{"compound": "K2WO4", "space_group": "C2/m", "system": "at 12 GPa", "method": "DFT (PBEsol)", "longest O bond length in the first coordination shell [Å]": 1.805, "relative volume variation [%]": -22.03}
{"compound": "monoclinic Na2LiCo3O6", "space_group": "#12", "system": "(001) plane strained biaxially by +1.5%", "method": "DFT (PBE)", "longest O bond length in the first coordination shell [Å]": 1.986, "relative change in the (001) interplanar spacing [%]": -1.290}
{"compound": "monoclinic ordered Hf0.25Zr0.5Ti0.25O2", "space_group": "#3", "system": "at 3 gigapascals", "method": "DFT (PBEsol)", "longest O bond length in the first coordination shell [Å]": 2.146, "relative volume variation [%]": -1.566}
{"compound": "orthorhombic ScSn2BiO6", "space_group": "#44", "system": "(001) plane strained biaxially by -1.5%", "method": "DFT (PBE)", "longest O bond length in the first coordination shell [Å]": 2.213, "relative change in the (001) interplanar spacing [%]": 1.930}
{"compound": "monoclinic SnGe2O6", "space_group": "#5", "system": "(001) plane strained biaxially by +1.2%", "method": "r2SCAN meta-GGA", "longest O bond length in the first coordination shell [Å]": 1.948}
{"compound": "SrPbZr2O6", "space_group": "Pmm2", "system": "+1.6% biaxial strain in the (010) plane", "method": "DFT (PBE)", "longest O bond length in the first coordination shell [Å]": 2.127, "relative change in the (010) interplanar spacing [%]": -1.034}
{"compound": "monoclinic ordered Sn0.625Ge0.375O", "space_group": "#8", "system": "at 1.5 gigapascals", "method": "rev-vdW-DF2", "longest O bond length in the first coordination shell [Å]": 2.412, "relative volume variation [%]": -5.205}
{"compound": "orthorhombic VNbO4", "space_group": "#65", "system": "uniaxial strain ∥ [100]: -4.5%", "method": "DFT (PBEsol)", "longest O bond length in the first coordination shell [Å]": 2.016, "mean strain normal to the load axis [%]": 1.195}
{"compound": "monoclinic ScAlO3", "space_group": "#12", "system": "(001) plane strained biaxially by -0.75%", "method": "DFT-LDA", "longest O bond length in the first coordination shell [Å]": 2.254, "relative change in the (001) interplanar spacing [%]": 0.539}
{"compound": "orthorhombic ordered Zr0.25Ti0.75O2", "space_group": "#21", "system": "(100) plane strained biaxially by -1.2%", "method": "DFT (PBEsol)", "longest O bond length in the first coordination shell [Å]": 2.103, "relative change in the (100) interplanar spacing [%]": 1.384}
{"compound": "monoclinic HfWTi2O8", "space_group": "#8", "system": "uniaxial strain ∥ [010]: +4.5%", "method": "r2SCAN meta-GGA", "longest O bond length in the first coordination shell [Å]": 2.247, "mean strain normal to the load axis [%]": -1.039}
{"compound": "monoclinic Mg3CdZn2O6", "space_group": "#8", "system": "(001) plane strained biaxially by +1%", "method": "DFT (PBE)", "longest O bond length in the first coordination shell [Å]": 2.218, "relative change in the (001) interplanar spacing [%]": -1.101}
{"compound": "orthorhombic ordered Mg0.4Zn0.6O", "space_group": "#44", "system": "uniaxial strain ∥ [100]: +2%", "method": "DFT (PBEsol)", "longest O bond length in the first coordination shell [Å]": 1.989, "mean strain normal to the load axis [%]": -0.744}
{"compound": "α-CdSO4", "space_group": "#31", "system": "(001) plane strained biaxially by -1.5%", "method": "DFT (PBE)", "longest O bond length in the first coordination shell [Å]": 1.512, "relative change in the (001) interplanar spacing [%]": 1.548}
{"compound": "beta-K2CO3", "space_group": "C2/c", "system": "+1% uniaxial strain along [010]", "method": "r2SCAN meta-GGA", "longest O bond length in the first coordination shell [Å]": 1.298, "mean strain normal to the load axis [%]": -0.376}
{"compound": "orthorhombic ordered Mg0.5Zn0.5O", "space_group": "#31", "system": "uniaxial strain ∥ [010]: +1%", "method": "DFT (PBE)", "longest O bond length in the first coordination shell [Å]": 2.055, "mean strain normal to the load axis [%]": -0.359}